With DFT-PBEsol, we obtain for Ru2CoNi3 in No. 156 a cell parameter a of 2.592 Å, a lattice constant c of 11.99 Å, a theoretical density of 10.40 g/cm^3, an average nearest-neighbor distance of 2.470 Å and a shortest interatomic distance of 2.428 Å.
With DFT-PBEsol, we obtain for Ca3La3Pd4 in No. 5 a DOS near EF (about ±0.4 eV) of 0.756 states/eV per atom.
Calculations on Pb substituting for Ag (site 1 of 7) in Au3Ag7In2 in P3m1 (1 in 28) with hybrid DFT (HSE06) (remark: doubtful: the cells may differ in a second way, such as a distortion that only some of them made, so their differences needn't come from the stated change) yield a DOS near EF (about ±0.4 eV) of 0.283 states/eV per atom.
Calculations on tungsten on the chromium site (WCr) in CrGa4 in No. 166 (substitution level 1/5) with hybrid DFT (HSE06) yield a DOS near EF (about ±0.4 eV) of 0.115 states/eV per atom.